Computed values

r2SCAN run on CoNi6Al [Fm-3m, cubic] finished: volumetric mass density = 8.41 g/cm^3, E_hull (compound itself excluded from the hull) = 19 meV per atom, cohesion energy = 4.73 eV/atom, density of states at the Fermi energy = 0.83 per eV per atom